DFT results

PBEsol ΔSCF on r2SCAN+rVV10 geometries run on bare monoclinic-phase HfO2 (001) substrate, surface O atom (bonded to H and 2 Hf; 0.2 Å above the adsorbate-free surface's top heavy atom) beside reacted H2O (split into OH (on Hf) and H (on O)), surface concentration Γ = 0.95 nm⁻² (remark: its lab check passed, but had no case like this; the surface is metastable, as it has a lower form; other products may be lower) finished: O 1s binding energy (referenced to the vacuum level of the adsorbate-free surface, calibrated to one measured line) = 537.76 eV, ΔBE(O 1s) vs. the substrate peak = 1.58 eV
PBEsol ΔSCF on r2SCAN+rVV10 geometries run on bare (100) face of MgO, surface O atom (bonded to 5 Mg, and to Si of the adsorbate; 0.1 Å above the adsorbate-free surface's top heavy atom) beside intact adsorbed trisilylamine, surface concentration Γ = 0.71 nm⁻² (remark: its lab check passed, but had no case like this; at best metastable, as a reacted form is lower) finished: O 1s binding energy (referenced to the vacuum level of the adsorbate-free surface, calibrated to one measured line) = 535.58 eV, ΔBE(O 1s) vs. the substrate peak = 1.54 eV
HSE06 ΔSCF run on amorphous Hf0.5Zr0.5O2/amorphous SiO2 heterostructure, mean line of the regular O atoms inside the amorphous SiO2 in a stack (remark: one small model of the interface; includes this model's interface dipole) finished: O 1s binding energy relative to the valence band maximum of amorphous Hf0.5Zr0.5O2, calibrated to one measured peak = 529.26 eV
RPBE ΔSCF on r2SCAN+rVV10 geometries run on Ru(0001), with a quarter layer of O in hcp hollows (2×2), O atom (bonded to C and Hf, and to Ru of the surface; one of 2 alike) of intact adsorbed Hf(OMe)4, coverage 0.99 per nm² (remark: its lab check passed, but had no case like this) finished: oxygen 1s electron binding energy below the Fermi level after calibration against a single experimental peak = 530.90 eV
r2SCAN ΔSCF on r2SCAN+rVV10 geometries run on clean Rh(111) surface, O atom (bonded to C, and to Rh of the surface) of intact adsorbed EtCOOH, surface concentration Γ = 1.01 nm⁻² (remark: its lab check passed, but had no case like this) finished: oxygen 1s electron binding energy below the Fermi level after calibration against a single experimental peak = 532.18 eV
HSE06 ΔSCF on r2SCAN+rVV10 geometries run on hydroxylated wurtzite ZnO(10-10), with 3.0 terminal OH, 3.0 bridging OH and 3.0 H2O per nm², surface O atom (bonded to H and 3 Zn; donating an H bond to O; 1.6 Å below the surface's top heavy atom; one of 4 alike) finished: vacuum-referenced O 1s core-level binding energy calibrated against one experimental peak = 536.64 eV, ΔBE(O 1s) vs. the substrate peak = 1.68 eV
PBEsol ΔSCF on r2SCAN+rVV10 geometries run on α-cristobalite SiO2(101) surface with 4.9 single silanol groups per nm², surface O atom (bonded to H and Si, and to Hf of the adsorbate; level with the adsorbate-free surface's top heavy atom) beside the adsorbed product of the step O-Hf(C5H5)(NMe2)2* → O-Hf(C5H5)(NMeCH2)* + HNMe2 (earlier: HfCp(NMe2)3 binds at O-H and loses NMe2 as HNMe2), surface concentration Γ = 0.61 nm⁻² (remark: its lab check passed, but had no case like this; the product may have lower forms) finished: O 1s binding energy (referenced to the vacuum level of the adsorbate-free surface, calibrated to one measured line) = 539.33 eV, ΔBE(O 1s) vs. the substrate peak = 1.39 eV
PBEsol ΔSCF on r2SCAN+rVV10 geometries run on bare α-Al2O3(0001), surface O atom (bonded to 3 Al, and to Al of the adsorbate; 0.2 Å below the adsorbate-free surface's top heavy atom; one of 3 alike) beside reacted AlMe2(OiPr) (split into C4H10AlO (on Al and O) and CH3 (on Al)), coverage 0.73 per nm² (remark: its lab check passed, but had no case like this; other products may be lower) finished: O 1s binding energy (referenced to the vacuum level of the adsorbate-free surface, calibrated to one measured line) = 536.40 eV, ΔBE(O 1s) vs. the substrate peak = 0.94 eV
HSE06 ΔSCF run on Si3N4 layer on the (001) surface of silicon, added O atom (bonded to 2 Si at 1.61 to 1.64 Å with an angle of 127°; 0.6 Å into the amorphous Si3N4 from the interface) at an N dangling bond (backed by two Si) with O in place of the N (charge 0; 0.6 Å into the amorphous Si3N4 from the interface) in a stack (remark: atoms' shifts narrowly missed their lab check; one small model of the interface) finished: Si-VBM-referenced O 1s binding energy E_b with single-line calibration to experiment = 531.53 eV
HSE06 ΔSCF on r2SCAN+rVV10 geometries run on amorphous InGaZnO4 with 6.9 OH per nm², O atom (bonded to 2 O) of intact adsorbed O3, coverage 0.86 per nm² (remark: its lab check passed, but had no case like this; one small patch, and a learned potential made the glass; the surface is metastable, as it has a lower form; a bond of the surface opens; less sure, as electrons probably drifted into a level that the hole pulls down) finished: O 1s binding energy (referenced to the vacuum level of the adsorbate-free surface, calibrated to one measured line) = 539.80 eV, ΔBE(O 1s) vs. the substrate peak = 5.26 eV
r2SCAN ΔSCF on r2SCAN+rVV10 geometries run on 4H-SiC(0001) with a full monolayer of hydrogen atop the surface silicon atoms, O atom (in HO2; bonded to H and O) of reacted O3 (split into OH (with H from the slab, on Si) and HO2 (with H from the slab, on Si)), surface concentration Γ = 1.02 nm⁻² (remark: other products may be lower; less sure, as electrons probably drifted into a level that the hole pulls down) finished: O 1s binding energy (referenced to the vacuum level of the adsorbate-free surface, calibrated to one measured line) = 538.65 eV
r2SCAN ΔSCF on r2SCAN+rVV10 geometries run on (111) surface of iridium with 25% of its fcc hollows occupied by oxygen in a 2×2 superstructure, surface O atom (bonded to Ir, and to W of the adsorbate; 0.8 Å above the adsorbate-free surface's top heavy atom) beside reacted WCl6 (split into Cl5W (on Ir and O) and Cl (on Ir)), surface concentration Γ = 0.98 nm⁻² (remark: its lab check passed, but had no case like this; other products may be lower) finished: oxygen 1s electron binding energy below the Fermi level after calibration against a single experimental peak = 530.60 eV
r2SCAN ΔSCF on r2SCAN+rVV10 geometries run on bare Cu(100), O atom (bonded to 4 Cu of the surface) of reacted O3 (split into O (on Cu) and O2 (on Cu)), coverage 0.99 per nm² (remark: other products may be lower) finished: oxygen 1s electron binding energy below the Fermi level after calibration against a single experimental peak = 528.98 eV
LAK ΔSCF on r2SCAN geometries run on TiN(001)/a-HfO2/TiN(001) stack with 5.2 extra O atoms per nm², O atom (bonded to 1 Al at 1.77 Å and 2 Hf at 2.12 to 2.16 Å; bonded to the added Al; 2.1 Å into the amorphous HfO2 from the electrode's outer plane) at Al on Ti's site (0.9 Å outside the electrode's outer plane) in a stack (remark: atoms' shifts narrowly missed their lab check; one small model of the interface; the stack has a lower, rebuilt form; includes a wider rearrangement of the stack; atoms move off their sites; the oxide's binding energies are probably too high) finished: O 1s CEBE (zero at E_F, scale calibrated to one measured line) = 530.09 eV
r2SCAN ΔSCF on r2SCAN+rVV10 geometries run on clean Mo(110) surface, O atom (in CO; bonded to C, and to Mo of the surface) of reacted COS (split into CO (on Mo) and S (on Mo)), surface concentration Γ = 0.89 nm⁻² (remark: its lab check passed, but had no case like this; other products may be lower) finished: oxygen 1s electron binding energy below the Fermi level after calibration against a single experimental peak = 530.94 eV
r2SCAN ΔSCF on r2SCAN+rVV10 geometries run on bare Si(100), with buckled dimers (p(2×2)), O atom (bonded to C, and to Si of the surface; O-C 1.20 Å, O-surface Si 1.95 Å) of intact adsorbed Mo(CO)6, coverage 0.85 per nm² (remark: its lab check passed, but had no case like this; at best metastable, as a reacted form is lower; less sure, as electrons probably drifted into a level that the hole pulls down) finished: O 1s binding energy (referenced to the vacuum level of the adsorbate-free surface, calibrated to one measured line) = 538.73 eV